DFT results

compound; space group; case; theory; remark; ionization potential (IP) [eV]
NaGeI3; P21/m; sheet, 1 layer; LDA; -; 6.24
Janus PtSSe; P3m1; sheet, 1 layer; PBE+D3(BJ); doubtful; 6.34
SiSSe; P3m1; free-standing 2D crystal, 3L; PBE+D3(BJ); doubtful; 5.91
diaspore (HAlO2); Pnma; (010) surface, 4.3 Å film; WC; -; 8.43
rock-salt PbSe; Fm-3m; (110) surface, 8.6 Å film; HSEsol; -; 5.12
LaSi2TaO8; I-4m2; (100) surface, slab thickness = 6.9 Å; PW91; -; 7.19
P (elemental phosphorus); -; free-standing 2D crystal, at an in-plane biaxial strain of +0.8%; PBE; -; 5.07
IrCoGeSi; P21; (100) surface, 4.6 Å film; revPBE; -; 4.64
wurtzite InN; P63mc; (11-20) surface, 5.3 Å film; PBEsol; -; 5.28
ordered GaSe0.5S0.5; P63mc; free-standing 2D crystal, 1L; PBE+D3(BJ); doubtful; 6.21
corundum-type diindium trisulfide; -; (0001) surface, slab thickness = 5.9 Å; PBE; -; 5.88
Sn2SSe; -; sheet; PBEsol; -; 4.32
MnCrAl2O4Cl4; Fmm2; free-standing 2D crystal, 1L; HSE06; doubtful; 7.93
Na3VO4 (trisodium orthovanadate); I-42m; (100) surface, slab thickness = 7.5 Å; PBEsol; -; 5.53
GeSb2Te4 (GST-124); R3m; free-standing 2D crystal, 2L; r2SCAN; doubtful; 5.19
PtSe2 (platinum(IV) selenide); -; free-standing 2D crystal; HSE06; -; 6.20